{"formula": "anatase TiO2", "sg": "I41/amd", "case": "Mn_Ti, energetically preferred configuration in each charge state", "xc": "HSE06 hybrid DFT", "remark": "an unsure charge correction; the supercell may bias an open shell's anisotropy; a doubtful electronic state; not checked against measurements", "Fermi level above E_V at which the stable charge state changes between 0 and -1, for a hydrostatic volume change of +1.5% [eV]": 2.275, "ε(0/-1) − E_VBM at +2% biaxial (001) strain [eV]": 2.087, "CTL (0/-1) referenced to the valence band edge at +1% strain, uniaxial loading along [100] [eV]": 2.301}